Simulation summary

| crystal | space group | system | method | remark | result |
|---|---|---|---|---|---|
| L12 NbZn3 | Pm-3m | at the r2SCAN equilibrium geometry | HSE06 + Boltzmann transport with a constant mean free path | the same calculation in r2SCAN missed its lab check; the mean Hall coefficient's sign depends on the scattering that is assumed | weak-field ordinary Hall coefficient at 295 K 0.668 ×10⁻¹⁰ m³/C |
| L12 Ni3Sn | Pm-3m | at the r2SCAN equilibrium geometry | r²SCAN + SOC + Boltzmann transport with a constant relaxation time | the same calculation in r2SCAN missed its lab check on Hall coefficients for a constant mean free path; the mean Hall coefficient's sign depends on the scattering that is assumed | weak-field ordinary Hall coefficient at 295 K -7.41 ×10⁻¹⁰ m³/C |
| Lu3TlC | Pm-3m | at the r2SCAN equilibrium geometry | PBEsol + Boltzmann transport with a constant relaxation time | the same calculation in r2SCAN missed its lab check on Hall coefficients for a constant mean free path; its Fermi surface is small, so slight doping could change this greatly | weak-field ordinary Hall coefficient at 295 K -217 ×10⁻¹⁰ m³/C |
| Li2Ta3N5 | C2/m | r2SCAN-relaxed structure, b < c < a | PBEsol + Boltzmann transport with a constant mean free path | the same calculation in r2SCAN missed its lab check; so anisotropic that a polycrystal's value can lie far from the mean | orientation-averaged normal Hall coefficient at 295 K (low field, negative for n-type conduction) -3.19 ×10⁻¹⁰ m³/C |
| B27-TiB | - | r2SCAN-relaxed structure, b < c < a | r²SCAN + Boltzmann transport with a constant relaxation time | this method missed its lab check on Hall coefficients for a constant mean free path; so anisotropic that a polycrystal's value can lie far from the mean | ordinary low-field Hall coefficient R_H for B ∥ a at 295 K (negative for electrons) 0.491 ×10⁻¹⁰ m³/C; ordinary low-field Hall coefficient R_H for B ∥ b at 295 K (negative for electrons) 2.49 ×10⁻¹⁰ m³/C; ordinary Hall resistivity per unit field ρ_H/B at 295 K for weak B along c (negative for electron-like conduction) 0.680 ×10⁻¹⁰ m³/C; orientation-averaged normal Hall coefficient at 295 K (low field, negative for n-type conduction) 1.22 ×10⁻¹⁰ m³/C |
| CsHg2 | Imma | r2SCAN-optimized geometry with lattice parameters a < b < c | PBEsol + Boltzmann transport with a constant mean free path | the same calculation in r2SCAN missed its lab check; a component's sign depends on the scattering that is assumed | ordinary low-field Hall coefficient R_H for B ∥ a at 295 K (negative for electrons) -4.37 ×10⁻¹⁰ m³/C; ordinary low-field Hall coefficient R_H for B ∥ b at 295 K (negative for electrons) -3.41 ×10⁻¹⁰ m³/C; ordinary Hall resistivity per unit field ρ_H/B at 295 K for weak B along c (negative for electron-like conduction) 2.53 ×10⁻¹⁰ m³/C; orientation-averaged normal Hall coefficient at 295 K (low field, negative for n-type conduction) -1.75 ×10⁻¹⁰ m³/C |
| Re3Ge7 | Cmcm | r2SCAN-optimized geometry with lattice parameters a < b < c | r²SCAN + Boltzmann transport with a constant mean free path | this method missed its lab check; so anisotropic that a polycrystal's value can lie far from the mean | ordinary low-field Hall coefficient R_H for B ∥ a at 295 K (negative for electrons) -39.5 ×10⁻¹⁰ m³/C; ordinary low-field Hall coefficient R_H for B ∥ b at 295 K (negative for electrons) -5.71 ×10⁻¹⁰ m³/C; ordinary Hall resistivity per unit field ρ_H/B at 295 K for weak B along c (negative for electron-like conduction) -2.66 ×10⁻¹⁰ m³/C; orientation-averaged normal Hall coefficient at 295 K (low field, negative for n-type conduction) -16.0 ×10⁻¹⁰ m³/C |
| YNiSn | Pnma | r2SCAN structure, axes b < a < c | HSE06 + Boltzmann transport with a constant mean free path | the same calculation in r2SCAN missed its lab check; so anisotropic that a polycrystal's value can lie far from the mean | ordinary low-field Hall coefficient R_H for B ∥ a at 295 K (negative for electrons) 5.30 ×10⁻¹⁰ m³/C; ordinary low-field Hall coefficient R_H for B ∥ b at 295 K (negative for electrons) -0.645 ×10⁻¹⁰ m³/C; ordinary Hall resistivity per unit field ρ_H/B at 295 K for weak B along c (negative for electron-like conduction) 3.04 ×10⁻¹⁰ m³/C; orientation-averaged normal Hall coefficient at 295 K (low field, negative for n-type conduction) 2.56 ×10⁻¹⁰ m³/C |